Calculated properties

## monoclinic Br2 Cd1 F1 K1 (space group P2₁/m)
r2SCAN meta-GGA results
remark: doubtful
direction-averaged hole mass mh (harmonic mean): 1.058 m_0

## monoclinic Co10 Ir1 Ni2 Rh1 (space group Pm)
SOGGA results
remark: doubtful: it includes the strain energy of another functional's geometry
energy relative to the composition-weighted average of RhCo₅Ni and IrCo₅Ni in their R3m forms: -1.683 meV/atom